{"formula": "niobium nitride (Nb4N3)", "sg": "R-3m, no. 166", "xc": "GGA-PBEsol", "volume [Å³/atom]": 11.7}
{"formula": "TiFe5Co3 intermetallic", "sg": "Imm2, no. 44", "xc": "SevenNet-l3i5 (machine-learned potential)", "shear modulus (Hill average) [GPa]": 76.90, "Young's modulus (Hill average) [GPa]": 205.8, "Poisson's ratio (Hill average)": 0.338, "longitudinal speed of sound in a polycrystal [km/s]": 6.290, "transverse speed of sound in a polycrystal [km/s]": 3.113, "elastic Debye temperature [K]": 458.0}